[rev-vdW-DF2] an adlayer of NH on Si-terminated CoSi2(111), 1.12 nm² cell (remark: not checked against measurements; the surface itself rearranges): mean formation energy per adsorbate at 3.6 per nm², against NH₃(g) and H₂(g) = -0.10 eV, mean formation energy per adsorbate at 9.9 per nm², against NH₃(g) and H₂(g) = -0.02 eV, mean formation energy per adsorbate at 10.8 per nm², against NH₃(g) and H₂(g) = 0.01 eV, mean formation energy per adsorbate at 11.7 per nm², against NH₃(g) and H₂(g) = 0.03 eV, mean formation energy per adsorbate at 15.2 per nm², against NH₃(g) and H₂(g) = 0.10 eV
[r2SCAN-D4//ωB97X-D3(BJ)] the gas-phase dissociative ionization e⁻ + AlF3(NCMe) → AlF3 + MeCN⁺ + 2 e⁻, NCMe: acetonitrile (remark: not checked against measurements): thermochemical onset at 0 K = 13.08 eV
[HSE06] Pca2_1 HfO₂:(Y,Ti) with 6.25% Y and 3.12% Ti on the cation sublattice and 1.56% charge-compensating V_O on the O sublattice, fully relaxed, single Hf₂₉Y₂TiO₆₃ SQS (remark: not checked against measurements): calculated bandgap (counting any defect levels) = 4.4 eV
[PBEsol + Boltzmann transport] Si-terminated fluorite NiSi2(111) with one adsorbed Si atom per cell, as-cut spacing of 0.78 Å from the top layer to the (Ni) layer below, A = 151 Å² per surface cell (remark: the same calculation in r2SCAN missed its lab check on pure metals): surface diffuseness 1 − p (0 = fully specular) = 0.664, (ρ − ρ_bulk)·d per surface of a thick film = 18.82 μΩ cm nm, diffuse scattering cross section per defect = 25.1 Å², increase in ρt over the clean surface, normalized to 1 defect per nm² = 7.11 μΩ cm nm
[r2SCAN+rVV10] free-standing phosphorene monolayer with Ti at one P site (remark: the carrier is lower when delocalised; such values missed their lab check): E(+/0) - E_VBM = -0.38 eV, E_CBM - E(+/0) = 1.41 eV, vacuum-referenced (+1/0) charge transition level = -5.57 eV
[ωB97M-V//ωB97X-D3(BJ)] gaseous TaF4(SMe), name: tetrafluoro(methanethiolato)tantalum: S(3p) character of the hole left by vertical ionisation = 80 %, Ta(5d) character of the hole left by vertical ionisation = 8 %, H(1s) character of the hole left by vertical ionisation = 5 %, root-mean-square radius of the orbital emptied on vertical ionisation = 1.5 Å
[RPBE//rev-vdW-DF2] reaction Ru(Me-amd)(CO)* → Ru(CO)* + Me-amd* on Ru(10-15), Me-amd: N,N'-dimethylacetamidinate (remark: this method puts whole depositions too far uphill): surface reaction energy ΔE, each adsorbate in its own cell = -0.34 eV
[LAK on r2SCAN geometries] amorphous Ga₂O₃, O atom (of a hydroxyl; neighbours Ga at 1.86 Å (which has 5 O), Ga at 1.95 Å (5 O); H at 0.970 Å; 0.97 Å from the defect) at interstitial H (charge +1; as a hydroxyl; nearest metals Ga at 2.3 Å, Ga at 2.3 Å, Ga at 2.8 Å, Ga at 2.8 Å and Ga at 3.2 Å) (remark: such values missed their lab check; a learned potential made the glass; the sign means little, as η is near 1): ¹⁷O quadrupole coupling C_Q (eQV_zz/h) = 6.55 MHz, electric-field-gradient (EFG) asymmetry η = 0.97
[r2SCAN] ZrO₂ in the monoclinic P21/c phase, epitaxially strained to the (011) plane of the polar phase at +2% biaxial strain, in its own lowest-energy orientation (remark: not checked against measurements): shortest pseudocubic lattice parameter = 4.943 Å, intermediate edge length of the pseudocubic cell = 5.073 Å, longest edge of the pseudocubic cell = 5.392 Å
[rev-vdW-DF2//r2SCAN+rVV10] bare Cu(111) slab, reaction Ru(dmbd)(CO)3 → Ru(dmbd)(CO)2* + CO* (Ru(dmbd)(CO)3 = tricarbonyl(2,3-dimethylbutadiene)ruthenium) at a full inhibitor layer of acetic acid (bound by AcOH → C2H3O2* + ½ H2; 6.7 per nm²), A = 1.48 nm² per cell (remark: not checked against measurements; a product has no bond to the surface, and might desorb; a surface atom is drawn up, over an unknown barrier): ΔE_rxn (separated reactants → adsorbed products) = 1.69 eV
[collision-limit rate theory on ωB97M-V//ωB97X-D3(BJ)] ligand redistribution Co(CH₂CHCH₂)(CO)₃(g) + Al(CH₃)₂Cl(g) → CoCl(CO)₃(g) + Al(CH₂CHCH₂)(CH₃)₂(g) (remark: not checked against measurements; no saddle was found, and the real rate may be far lower; needs a change of spin, so may be far slower): log10 of an upper bound on the reaction probability per collision (100 °C, triplet path, high-pressure limit) = -8.2, log10 of an upper bound on the reaction probability per collision (200 °C, triplet path, high-pressure limit) = -6.0, log10 of an upper bound on the reaction probability per collision (300 °C, triplet path, high-pressure limit) = -4.6, log10 of an upper bound on the reaction probability per collision (400 °C, triplet path, high-pressure limit) = -3.6
[LAK] L12 ZnPt₃ (Pm3̄m, No. 221), cell and coordinates from the r²SCAN meta-GGA: ρ₀ × λ, isotropic constant electron mean free path = 6.62 ×10⁻¹⁶ Ω m²